Computed values

Formula  Case  Theory  Remark  Result
Si27C18O45H54 supercell representing low-k OSG (SiCOH) with 2 terminal methyls per 3 Si  reaction Si-CH3 + H2 → Si-H + CH4 of one molecule with one Si-CH3 bond, at one 1.84 Å bond picked as typical, with the attacked Si bonded to 3 O and 1 C, and the leaving C to 3 H and 1 Si at angles of 110°, 110° and 111° to the bond  PBE0-D3(BJ) on r2SCAN+rVV10 geometries  barely checked against measurements; the glass is a bond-switching model; other bonds change too; probably about 0.2 eV too low, to judge by coupled cluster on molecules  E_TS (vs. free gas + empty glass) 2.97 eV; activation energy relative to the molecule's lowest-energy state next to the bond 3.12 eV
a-Si2N2O surface with 1.7 NH2 nm⁻², 3.4 OH nm⁻² and 3.4 NH nm⁻²  reaction O-H* + Ru(EtCp)2 → O-Ru(EtCp)* + EtCpH (Ru(EtCp)2 = bis(ethylcyclopentadienyl)ruthenium), 1.18 nm² cell, gas at 10 Pa  transition-state theory on rev-vdW-DF2//r2SCAN+rVV10  this method missed its lab check on sticking probabilities; its edge-sharing tetrahedra may be unusually reactive; one patch of a glass that a learned potential made; the slab has a lower form  log10[k(250 °C)/s⁻¹] for the adsorbed precursor state reacting -6.5